Calculated properties

formula  case  functional  remark  final-state contribution to the O 1s core-level shift relative to the substrate peak [eV]
hydroxylated w-ZnO(0001) with a bridging OH coverage of 5.6 nm⁻²  surface O atom (bonded to H and Zn, and to Ga of the adsorbate; donating an H bond to O; 0.6 Å above the adsorbate-free surface's top heavy atom; one of 2 alike) beside reacted GaEt3 (split into C4H10Ga (on O) and C2H5 (on Zn)), adsorbed at a surface density of 0.92 × 10¹⁴ per cm²  r2SCAN ΔSCF on r2SCAN+rVV10 geometries  its lab check passed, but had no case like this; the slab has an unscreened polarization field; other products may be lower  1.15